Crystal & Method & Result \\
\hline
film of columbite CaNb$_2$O$_6$(110) on monoclinic La$_2$Si$_2$O$_7$(011) & r2SCAN+rVV10 & work of interfacial separation 1.23 J/m²; shortest nearest-neighbour distance across the interface 1.95 Å; interface dipole 2.05 eV \\
film of hexagonal NiAs(10$\bar{1}$0) on orthorhombic NiGe(001) & r2SCAN+rVV10 & work of interfacial separation 1.87 J/m²; shortest nearest-neighbour distance across the interface 2.30 Å; contact potential difference Φ(film) − Φ(substrate) 0.490 eV \\